Crystal & Symmetry & Case & Theory & Remark & Result \\
\hline
glassy As$_{2}$Se$_{3}$ & - & one NH3 molecule, at one cell's bottleneck, centred 2.27 Å from the nearest atom of the undisturbed glass, closest contact H to Se 2.64 Å & PBE0-D3(BJ) on r2SCAN+rVV10 geometries & not checked against measurements; a learned potential made the glass; a lower path may be missing & energy barrier for permeation from the gas phase to the highest saddle point on the most favourable path through the glass 0.32 eV; overall diffusion barrier along the optimal minimum-energy path (MEP) through the glass, referenced to the lowest-energy site 1.11 eV \\
hydrogen interstitial (H_i) in amorphous In-Ge oxide with In:Ge = 5:1 & - & 155-atom sample no. 1 & r2SCAN & a learned potential made the glass; not checked against measurements; the RPA puts such levels lower in energy & +1/-1 charge-state transition level measured downward from the CBM (each charge at its preferred site, non-hydride configurations excluded at -1) -1.31 eV \\
Cu(hfac) adsorbed on Al/Cu-terminated θ-CuAl2(101) & - & hfac: hexafluoroacetylacetonate & rev-vdW-DF2 & - & sum of net atomic Bader charges over the adsorbate -2.72 e; adsorbate-induced work function change, one adsorbate per 1.88 nm² 0.49 eV; highest-frequency harmonic mode of the adsorbate 3063 cm-1 \\
ordered Hf$_{0.5}$Zr$_{0.5}$O$_{2}$ & Pc & Ti-Al pair ($\mathrm{Ti_{Hf}}$–$\mathrm{Al_{Hf}}$), polar orthorhombic phase, Hf and Zr in alternate (001) planes, charge -2, spin 1/2, about C1 symmetry, nucleus: Zr with 7 O at 2.05 to 2.24 Å, 3.39 Å from the atom with the most spin & PBEsol on HSE06 geometries & hardly checked against measurements for such a metal; the isotropic part is numerically unsure by about 3 MHz; the isotropic part lacks core polarization & ⁹¹Zr isotropic hyperfine coupling constant -11.0 MHz \\